With r2SCAN+rVV10, we obtain for a V_Pt (q = 0) center (site 2 of 4) in Pt4SSe2Te5 [P3m1] (supercell of 36 atoms) (remark: doubtful: the average over energy may be far from the value at the Fermi level itself, and can even change the other way) a DOS within ~0.4 eV of EF of 0.319 states/eV per atom. With DFT (PBEsol), we obtain for Al6Ge5 [R-3c] a theoretical maximum bandgap in the neighbourhood of the Fermi energy of 0.383 eV and a theoretical energy gap between occupied and unoccupied states of 0.383 eV. Calculations on a V_In (q = 0) center (site 3 of 8) in In8Te3Se4S [P3m1] (48-atom simulation cell, with respect to the elemental phases) with PET-OMat-S+D3(BJ) (machine-learned potential) yield a formation energy E_f of 2.79 eV. With r2SCAN meta-GGA, we obtain for Se substituting for P (5-fold site) in Ca2Ni4ZnP3 [C222] (1 in 9) a substitutional energy of 0.12 eV. Calculations on a Co_Au center (6-fold site) in Au2BrI [Cmme] (substitution level 1/16) with r2SCAN+D3(BJ) yield a total spin moment per cell of 2 μ_B and a largest single-site spin moment (m_max) of 1.967 μ_B. With r2SCAN meta-GGA, we obtain for SrCaPt2SiGe5 [Amm2] a crystal density of 7.616 g/cc, an average nearest-neighbor distance ⟨dNN⟩ of 2.618 Å, a lattice parameter a of 6.291 Å, a unit cell dimension b of 6.334 Å, a c of 9.949 Å and a mean interatomic distance between strontium and its 18 nearest neighbouring atoms of 3.415 Å. With HSE06 hybrid DFT, we obtain for an Au_Mg center (site 2 of 3) in Mg3MoO6 [R3] (4.76% Au substitution) a theoretical energy gap between occupied and unoccupied states of 1.016 eV, a total spin moment per cell of 1 μ_B and a largest single-site spin moment (m_max) of 0.540 μ_B. With WC, we obtain for a Zr_Cr (q = 0) center in cubic Laves phase ZrCr2 (supercell of 24 atoms) a DOS within ~0.4 eV of EF of 0.932 states/eV per atom. With r2SCAN meta-GGA, we obtain for a Sn_Al center (next to 6 Al, 1 Cu, 1 Pt and 4 W) in W4PtCuAl10 [Fmmm] (substitution level 1/20) a DOS within ~0.4 eV of EF of 0.241 states/eV per atom. With optB88-vdW, we obtain for a Li_Ga center in Ti6Ga2As [P-62m] (16.7% Li substitution) a DOS within ~0.4 eV of EF of 1.030 states/eV per atom. With mBEEF, we obtain for a La_Mo center in majindeite (Mg2Mo3O8) (substitution level 1/6) (remark: doubtful: the reference from which the result counts may be unsound) a substitutional energy of -0.43 eV. With r2SCAN meta-GGA, we obtain for the (110) surface of La4Ir2Rh [C2/m] (12.2 Å film) a DOS within ~0.2 eV of EF of 0.673 states/eV per atom.